Simulation summary

Within r2SCAN meta-GGA, zinc blende ZnO co-doped with 4.17% Na and 4.17% Y on the cation sites (zero stress, one Zn₄₄Na₂Y₂O₄₈ special quasirandom structure (SQS)) (remark: not checked against measurements) is found to have a ΔE relative to wurtzite of 34.1 meV per formula unit.
rock salt AlN with Mg on 8.33% of the cation sites and Sn on 8.33% of the cation sites (stress-free, one quasi-random Al40Mg4Sn4N48 cell) was studied in r2SCAN+rVV10 (remark: this method missed its lab check), where its ΔE relative to wurtzite equals 301.2 meV per formula unit.